We ran HSE06 on the (10-10) surface of Pt3Bi4Te2 (P31m) (12.2 Å film) and found that its electron work function is 4.76 eV.
When Li2SrSe2(11-20) (#164) (12.9 Å slab) is calculated with TPSS, the ionization potential (IP) is 4.81 eV.
We ran PBEsol+D3 on a sheet of AuGaTe2 (#72) (2L) and found that its electron affinity is 4.55 eV.
When PdAu5Cu8 (#65) is calculated with LDA (remark: doubtful: it includes the strain energy of another functional's geometry), the ΔH_mix relative to Au3Cu4 (I4/mmm) and Pd3Cu4 (I4/mmm) is -1.335 meV per atom.
We ran LDA on a substitutional P impurity at the Se site (PSe) (site 1 of 3) in Pb4Sn3S4Se3 (#8) (sublattice concentration 1/9) (remark: doubtful: it includes the strain energy of another functional's geometry) and found that its ΔE_sub is 1.32 eV.
When Mo2RuNi(100) (#139) (5.7 Å slab) is calculated with PBEsol, the surface formation energy is 3.23 J/m2.
We ran BEEF-vdW on a substitutional Sn impurity at the Al site (SnAl) in Pd2CuAl4 (#123) (sublattice concentration 1/16) and found that its near-Fermi-level density of states (DOS, window half-width ≈ 0.4 eV) is 0.288 states/eV per atom.
When a neutral Ni vacancy (VNi) in Pt3NiAl4 (#123) (32-site supercell, all Δμ = 0 relative to the elemental phases) is calculated with r²SCAN+rVV10, the E_form is 0.96 eV.
We ran r²SCAN+D4 on In5Al2N3As4 (#160) and found that its near-Fermi-level density of states (DOS, window half-width ≈ 0.4 eV) is 0.070 states/eV per atom.
When a neutral Nb vacancy (VNb) in NbWMo2 (#225) (32-site supercell, all Δμ = 0 relative to the elemental phases) is calculated with HSE06 (remark: doubtful: it includes the strain energy of another functional's geometry), the E_form is 5.05 eV.
When a neutral Se vacancy (VSe) (next to 3 Cd and 1 Mg) in ordered Mg0.2Cd0.8S0.6Se0.4 (#1) (30-site supercell, all Δμ = 0 relative to the elemental phases) is calculated with r²SCAN+D3(BJ) (remark: doubtful: it includes the strain energy of another functional's geometry), the E_form is 3.32 eV.
When In substituting for Mo (site 3 of 3) in a sheet of TaMo3ReS10 (1 in 6) is calculated with HISS (remark: doubtful: a hybrid seldom loses a moment, so this one has probably kept a false state from its start), the calculated largest energy gap near the Fermi level is 0.444 eV, the calculated highest occupied to lowest unoccupied eigenvalue gap is 0.000 eV, the net μ_spin per cell is 0.000 μ_B and the largest local magnetic moment (spin contribution) is 0.542 μ_B.